- Ir(111)-(2×2)-O (θ = 1/4, fcc sites), surface Ir atom (bonded to 9 Ir, and to C of the adsorbate; 1.2 Å below the adsorbate-free surface's top heavy atom) beside reacted ZnMe2 (split into CH3Zn (on Ir) and CH3 (on Ir)), adsorbed at an areal density of 0.98/nm²: PBEsol ΔSCF on r2SCAN+rVV10 geometries (remark: its lab check passed, but had no case like this; other products may be lower) binding energy Eb of the iridium 4f7/2 level with respect to the Fermi energy after calibration to one experimental line 60.37 eV, Ir 4f7/2 CLS relative to the substrate component -0.44 eV